{"formula": "the reaction SiF3CH3* → SiF2CH3* + F* on Si-terminated tetragonal MoSi2(112)", "xc": "harmonic transition-state theory on RPBE//rev-vdW-DF2", "log10 of the reverse rate constant in s⁻¹ at 300 °C, per site at unit coverages": -5.4, "log10 of the reaction probability per incident gas molecule at 300 °C": -16.2}